tetragonal CrNi$_{5}$ (P4/mmm)
functional: PBEsol
formation energy from the elements: 0.00 eV/atom

Ca3Pt6PdB2 (C2/m), Au substituting for Pt, 1 in 18
functional: r2SCAN
unit-cell edge length a: 9.530 Å
lattice constant b: 5.508 Å
unit-cell edge length c: 8.231 Å
average of the 2 shortest interatomic distances from the doping site: 2.371 Å
relative change in mean atomic volume: 0.562 %

MgMn5O8 (I-4m2), Re substituting for Mn (site 1 of 2), 1 in 10
functional: SCAN
remark: not the ground state
net spin magnetic moment per cell: 41.95 μ_B
maximum local spin moment: 4.468 μ_B

ScAu2Al (Fm-3m), neutral Al vacancy, 32-atom cell, from the pure elements
functional: PBEsol
remark: doubtful
formation enthalpy: 1.99 eV